Computed values

- CuNi₂O₈P₂ in P-1: r2SCAN+U largest atomic magnetic moment 1.71 Bohr magnetons, spontaneous magnetization 0.00 T, lowest energy among non-FM spin configurations, referenced to FM -12 meV per magnetic atom
- F₃Fe in P4₂/mnm: r2SCAN+U largest atomic magnetic moment 4.07 Bohr magnetons, spontaneous magnetization 0.00 T, lowest energy among non-FM spin configurations, referenced to FM -91.8 meV per magnetic atom; vs lab value: F3Fe (R-3c): saturation magnetisation = 0.004 T (300 K); F3Fe (pyrochlore, Fd-3m): ordered moment = 3.32 μB (for Fe, neutron diffraction)
- Eu₂H₆LiMg in P4/mmm: r²SCAN largest atomic magnetic moment 6.85 Bohr magnetons, spontaneous magnetization 1.55 T, unsigned degree of spin polarisation at EF 78 %, lowest energy among non-FM spin configurations, referenced to FM 45 meV per magnetic atom
- LaMn2Ga2 in I4/mmm: r²SCAN largest atomic magnetic moment 3.79 Bohr magnetons, spontaneous magnetization 0.00 T, unsigned degree of spin polarisation at EF 0.0 %, lowest energy among non-FM spin configurations, referenced to FM -232.3 meV per magnetic atom
- F₃MnNa in Pna2₁: r2SCAN+U largest atomic magnetic moment 4.25 Bohr magnetons, spontaneous magnetization 0.00 T, lowest energy among non-FM spin configurations, referenced to FM -22 meV per magnetic atom
- OV in P-6m2: r2SCAN+U largest atomic magnetic moment 2.15 Bohr magnetons, spontaneous magnetization 0.00 T, lowest energy among non-FM spin configurations, referenced to FM -402.1 meV per magnetic atom
- LiNiO₂ in C2/m: r²SCAN (remark: the magnetic order is undecided) largest atomic magnetic moment 0.82 Bohr magnetons, spontaneous magnetization 0.00 T, lowest energy among non-FM spin configurations, referenced to FM -1 meV per magnetic atom
- F₆MnV in Imma: r2SCAN+U largest atomic magnetic moment 3.82 Bohr magnetons, spontaneous magnetization 0.49 T, unsigned degree of spin polarisation at EF 100 %, lowest energy among non-FM spin configurations, referenced to FM 7.1 meV per magnetic atom
- NpPuB8 in Cmmm: r²SCAN largest atomic magnetic moment 4.51 Bohr magnetons, spontaneous magnetization 0.00 T, unsigned degree of spin polarisation at EF 0.0 %, lowest energy among non-FM spin configurations, referenced to FM -121 meV per magnetic atom
- Na3Mn5O10 in C2/m: r2SCAN+U largest atomic magnetic moment 3.34 Bohr magnetons, spontaneous magnetization 0.00 T, lowest energy among non-FM spin configurations, referenced to FM -15 meV per magnetic atom
- As₂BaCo₂ in I4/mmm: PBEsol (remark: the magnetic order is undecided) largest atomic magnetic moment 0.30 Bohr magnetons, spontaneous magnetization 0.08 T, unsigned degree of spin polarisation at EF 31 %, lowest energy among non-FM spin configurations, referenced to FM 1 meV per magnetic atom
- MgMnSi in P4/nmm: r²SCAN largest atomic magnetic moment 3.57 Bohr magnetons, spontaneous magnetization 0.00 T, unsigned degree of spin polarisation at EF 0.0 %, lowest energy among non-FM spin configurations, referenced to FM -139 meV per magnetic atom